DFT results

Task: estimate the r2SCAN on HSE06 geometries result for F on O's site next to Mg on Ti's site in rutile TiO2 in P42/mnm (charge 0, spin 1/2, about C1 symmetry) (remark: this charge is never the stable one).
Answer: net spin on all the F atoms 0.00 electrons, net spin on all the Mg atoms 0.00 electrons, net spin on all the O atoms 1.08 electrons and net spin on all the Ti atoms -0.07 electrons